Simulation summary

When the reaction Rh(cod)(Cp)* → Rh(Cp)* + cod* on Rh(211) precovered with 1.1 (Cp) per nm² (1.78 nm² cell, cod: 1,5-cyclooctadiene) is calculated with harmonic transition-state theory on RPBE//rev-vdW-DF2 (remark: DFT didn't follow the whole path; may be too fast, as any rise to the separated fragments isn't counted), the log10 of the reaction probability per collision from the gas (300 °C, if the layer doesn't block it) is -17.7.
We ran harmonic transition-state theory on r2SCAN+rVV10//rev-vdW-DF2 on the fragmentation of surface-bound Zn(C2H5)2 into surface-bound Zn(C2H5) and C2H5 on the (110) face of molybdenum initially covered by 3.6 C2H5/nm² (simulation cell of 1.12 nm² in the surface plane) (remark: the same calculation in rev-vdW-DF2 missed its lab check on clean surfaces' barriers; the layer rearranges into a higher form than its reference, and a lower one may exist; may be too fast, as any rise to the separated fragments isn't counted) and found that its log10 of the reaction probability per collision from the gas (300 °C, if the layer doesn't block it) is 0.0.
When the reaction Ir(EtCp)(cod)* → Ir(cyclo[C(CHCH3)CHCHCHCH])(cod)* + H* on Ir(211) precovered with 5.5 H per nm² (1.82 nm² cell, cod: 1,5-cyclooctadiene) is calculated with harmonic transition-state theory on optB88-vdW//rev-vdW-DF2 (remark: the same calculation in rev-vdW-DF2 missed its lab check on clean surfaces' barriers; any barrier to entering the layer is left out; may be too fast, as any rise to the separated fragments isn't counted), the log10 of the reaction probability per collision from the gas (300 °C, if the layer doesn't block it) is 0.0.
We ran harmonic transition-state theory on optB88-vdW//rev-vdW-DF2 on the reaction (CH3)2NNH2* → N(CH3)2* + NH2* on Ru(0001) precovered with 1.3 cod per nm² (1.59 nm² cell, cod: 1,5-cyclooctadiene) (remark: the same calculation in rev-vdW-DF2 missed its lab check on clean surfaces' barriers; any barrier to entering the layer is left out; may be too fast, as any rise to the separated fragments isn't counted) and found that its log10 of the reaction probability per collision from the gas (300 °C, if the layer doesn't block it) is 0.0.